DFT results

Crystal, Symmetry, System, Method, Remark, Result
Al4PN3, "Pm-3m, #221", -, RPA@r2SCAN, -, formation energy -0.6 eV/atom
Ga2Al4AsSb5, P3m1, "neutral Al vacancy (site 2 of 4), 36-atom cell", HSE06, "doubtful: a hybrid seldom loses a moment, so this one has probably kept a false state from its start", computed gap between filled and empty levels 0.000 eV; net spin moment of the cell 0.000 μB; largest spin moment on one atom 0.000 μB